First-principles data

TlTmTe₂ (R3̄m) by DFT (PBEsol) → energy to lift an f electron into the empty bands, in the Hubbard-I limit 6.1 eV
Ti₂V₄O₉ (C2/c) by r2SCAN+U+rVV10 → shear modulus 88 GPa, Young's modulus 232 GPa
Ba₂GaHP₄O₁₄ (P1̄) by r2SCAN+rVV10 → calculated band gap 6.19 eV
SrCaYBiO₆(110) (P1̄) by DFT (r2SCAN) → surface energy 1.18 J/m²
KMnO₂ (C2/m) by r2SCAN+U → formation energy -1.94 eV per atom
RbGaTe2 (I4/mcm) by hybrid DFT (HSE06) → calculated least direct gap 1.96 eV, calculated band gap with spin-orbit coupling 1.39 eV, density 4.84 g/cm³, energy above competing phases 26 meV/atom
ScMoO4 (C2/m) by DD-RSH-CAM with spin-orbit coupling → calculated band gap 2.29 eV
dolomite-type BaSn(BO₃)₂ by hybrid DFT (HSE06) → magnetic moment 0.00 μB per atom